Na₄P₂Se₆ in Cmce by r2SCAN+rVV10 shifted to the HSE06 gap -> refractive index extrapolated to infinite wavelength 2.28, high-frequency relative permittivity 5.19, index of refraction at 589 nm 2.43, long-wavelength Δn 0.139, optical birefringence at 589 nm 0.167, Abbe no. 11